Computed values

The reaction [C2H3O2]* + Hf(NEtMe)4 → NEtMe* + [C2H3O2]Hf(NEtMe)3* (Hf(NEtMe)4 = tetrakis(ethylmethylamido)hafnium) at a full inhibitor layer of acetic acid (bound by AcOH + OH* → C2H3O2* + H2O; 6.7 per nm²), less one molecule per cell, on amorphous HfO2 with 6.7 OH per nm² (1.19 nm² cell) was studied in HSE06-D3(BJ)//r²SCAN+rVV10 (remark: not checked against measurements; an unconfirmed saddle; one patch of a glass that a learned potential made), where its transition-state energy referenced to the reactants at infinite separation equals 1.14 eV.
The reaction [C4H9S]* + HfCl4 → Cl* + [C4H9S]HfCl3 at a full inhibitor layer of butanethiol (bound by BuSH + OH* → C4H9S* + H2O; 5.6 per nm²) on Cu2O(100) model of the Cu native oxide, with 5.6 bridging OH sites per nm² (1.43 nm² periodic slab model) was studied in r²SCAN+rVV10 (remark: not checked against measurements; from a constrained structure, not a true saddle), where its transition-state energy referenced to the reactants at infinite separation equals 3.16 eV and its activation energy from the adsorbed state equals 3.50 eV.
Within rev-vdW-DF2//r²SCAN+rVV10, the reaction O-H* + RuCpEt(CO)2 → O-RuEt(CO)2* + CpH (RuCpEt(CO)2 = dicarbonyl(cyclopentadienyl)(ethyl)ruthenium) at a full inhibitor layer of bis(dimethylamino)dimethylsilane (bound by SiMe2(NMe2)2 + H* → SiC4H12N* + C2H7N; 0.7 per nm²) on SiOCH, modeled as methylated amorphous SiO2 with 2.8 Si-CH3 and 1.4 OH per nm² (1.45 nm² periodic slab model) (remark: not checked against measurements; one patch of a glass that a learned potential made; the slab may have a lower form) is found to have a transition-state energy referenced to the reactants at infinite separation of 1.20 eV, an activation energy from the adsorbed state of 1.79 eV, a shift of the transition-state energy by the inhibitor, inhibited less uninhibited surface, each at its best site of 0.60 eV, a ΔE_rxn (separated reactants → adsorbed products) of 0.94 eV and an energy of the separated products relative to the separated reactants of 1.70 eV.
The reaction [C4H11N]* + MoO2Cl2 → [C4H11N]·MoO2Cl2 at a full inhibitor layer of butylamine (bound by BuNH2 → C4H11N*; 1.7 per nm²), less one molecule per cell, on non-crystalline Si3N4 with 4.3 surface NH2 and 4.3 surface NH per square nanometer (1.16 nm² periodic slab model) was studied in r²SCAN+rVV10 (remark: not checked against measurements; its edge-sharing tetrahedra may be unusually reactive; one patch of a glass that a learned potential made; the reference layer relaxed to a lower form; the slab has a lower form), where its transition-state energy referenced to the reactants at infinite separation equals 0.35 eV, its activation energy from the adsorbed state equals 2.04 eV, its ΔE_rxn (separated reactants → adsorbed products) equals -0.22 eV and its energy of the separated products relative to the separated reactants equals 0.75 eV.